crystal; space group; case; theory; remark; result
splitting of CH2CHCH* into CH2CH* + CH* on the mixed nitrogen/titanium-terminated TiN(100) surface; -; -; optB88-vdW//rev-vdW-DF2; not checked against measurements; reaction energy at infinite separation of the adsorbed species 1.20 eV
Si-terminated tetragonal WSi2(112) surface with one Si atom at 0.5 Å depth replaced by Ir; -; -; BEEF-vdW on rescaled rev-vdW-DF2 geometries; the same calculation in rev-vdW-DF2 missed its lab check on pure metals; "substitutional energy of Ir at the Si site (μ_Ir and μ_Si from the pure solids) 0.00 eV; segregation energy E_seg with respect to the same type of site at a depth of 4.4 Å (negative if this site is favoured) -2.30 eV"
Pca2_1 Hf0.5Zr0.5O2 (001) slab in vacuum (6 cation layers); -; polar axis c, Hf and Zr in alternate planes, 1×2 cell, with 2 × (OH⁻ added on the positive face and H⁺ added on the negative face), doped with 1 Ta for Hf and 1 N for O per 53 Å² cell, dopants in the outermost cation layer at the polarization's positive face; PBEsol on r2SCAN+rVV10 geometries; "not checked against measurements; includes a lasting rearrangement of the host"; energy of solution with monoclinic TaON as reactant and monoclinic HfO2 as product -0.748 eV per Ta
an adatom of W on free-standing monolayer WSe2 (2H) under 4% biaxial tension; -; -; r2SCAN+rVV10; "the adatom has sunk in, nearly as a split interstitial; the same atoms are lower as another defect; not checked against measurements"; binding energy of the free neutral atom to the sheet (positive if bound) 2.96 eV
a-GaZnO (Ga:Zn = 1:2); -; "Ga atom (bonded to 4 O; 3.43 Å from the defect) at interstitial H (charge -1; as H on metal; nearest metals Zn at 1.6 Å, Ga at 2.9 Å, Zn at 3.0 Å, Zn at 3.2 Å and Ga at 3.4 Å)"; LAK on r2SCAN geometries; "such values missed their lab check; a learned potential made the glass; usually not the lowest form at this charge"; ⁷¹Ga quadrupole coupling C_Q (eQV_zz/h) 12.9 MHz
amorphous In2O3; -; "O atom (bonded to 4 In; 2.90 Å from the defect) at interstitial H (charge -1; as a hydroxyl; nearest metals In at 2.5 Å, In at 2.6 Å, In at 2.8 Å, In at 2.9 Å and In at 3.0 Å)"; DFT (r2SCAN); "such values missed their lab check; a learned potential made the glass; it may ionize in a larger cell; metals trap two of the electrons, and in HSE06 such forms are almost never as stable as charge +1; includes a lasting rearrangement of the glass; the sign means little, as η is near 1"; "¹⁷O quadrupole coupling constant (C_Q) -1.92 MHz; asymmetry parameter η of the electric field gradient tensor 0.98"
Ru-doped Σ9 (221)[1-10] symmetric tilt grain boundary in fcc Ir; -; on Ir sites, solute coverage 1.13 atoms/nm²; r2SCAN + Landauer transport; "this method missed its lab check on pure metals' clean boundaries; may not be converged"; "change in specific resistance relative to the clean grain boundary 0.009 fΩ m²; specific resistance 0.643 fΩ m²; mean reflection coefficient for electrons 55.7 %; ballistic Landauer conductance per unit area 0.8665 ×10¹⁵ S/m²"
amorphous In-Ga-Zn oxide (In:Ga:Zn = 10:1:1); -; "O atom (bonded to 2 In and 1 Ga; 3.68 Å from the defect) at an O vacancy holding one H (charge -1; as H on metal; the missing O was bonded to 3 In and 1 Ga; nearest metals In at 1.8 Å, Ga at 1.9 Å, In at 2.4 Å, In at 2.8 Å and In at 3.4 Å)"; DFT (r2SCAN); "not checked against measurements; a learned potential made the glass; it may ionize in a larger cell; metals trap two of the electrons, and in HSE06 such forms are almost never as stable as charge +1; without the cell's charged background, about 0.2 eV higher per unit of positive charge; with the core hole its sign may differ"; "initial-state chemical shift of the O 1s binding energy from its mean in the defect-free film 0.34 eV; initial-state chemical shift of the O 1s XPS binding energy from the same atom's defect-free value -0.01 eV"
AlN; -; Be on the Al site adjacent to a N vacancy, N↑ − N↓ equivalent to 1 μB at q = +1 and 0 μB at q = 0; DD-r2SCAN + one-dimensional multiphonon theory with HSE06 coupling; such values missed their lab check badly, and real capture can be far faster; hole capture cross-section σ_p at 300 K via direct multiphonon emission, defect charge q = 0 before capture 2.3e-19 cm²
Ti3SiC2; No. 194; Ir on the C site; PBEsol on r2SCAN geometries; not checked against measurements; Ir impurity formation energy, referenced to bulk Ir and diamond 5.39 eV
substitutional F on the O site in amorphous In-Ga-O (In:Ga = 1:5); -; O site, originally CN = 3 with r(O–Ga) = 1.84, 1.90, 1.98 Å, E_C − E_F = 0, w.r.t. ½F2 and ½O2; DD-PBE0; "a learned potential made the glass; not checked against measurements; one site in one model"; energy of formation for charge state +1 0.11 eV
reaction SiF(OH)2(CH3) + NH2OH → CH4 + SiF(OH)2(ONH2) in aqueous solution; -; 1 M in pure H2O, no dissociation, no explicit solvent waters; ωB97M-V/SMD//B3LYP-D4; checked against only a few measurements; "reaction Gibbs energy Δ_rG at 25 °C -78.4 kJ mol⁻¹; ΔE_elec of reaction -80.7 kJ mol⁻¹"